| formula | space group | system | theory | remark | result |
|---|---|---|---|---|---|
| Mo2CrN3 | P-6m2 | - | PET-OMat-S (machine-learned potential) | - | E_f -0.5 eV per atom |
| Cd1 Hg1 Se1 Te1 | Pm | - | WC | doubtful: it includes the strain energy of another functional's geometry | ΔE relative to the Pmm2 configuration -1.061 meV/atom |
| Bi1 Fe2 O6 Sc1 | R3 | - | revTPSS | - | magnetic moment 0.0 Bohr magnetons per atom |
| Hf2 S8 Si1 Zr1 | Pmm2 | at 4.5 GPa | PBE | - | volume per atom 21 A^3/atom |
| YScSi2O7 | C2 | - | PBE | - | calculated direct band gap 5.031 eV |
| F3 Fe1 K1 | P4/mmm | at 1.5 GPa | HSE06 | - | magnetic moment 0.0 Bohr magnetons per atom |
| HfTiN2 | P4/mmm | - | PBEsol | - | minimum optical phonon frequency ω_min at the Γ point (imaginary modes negative) 207.6 cm-1 |
| ordered Ge0.25Si0.75O2 | C2 | - | RPBE | doubtful: it includes the strain energy of another functional's geometry | E_f -2.3 eV per atom |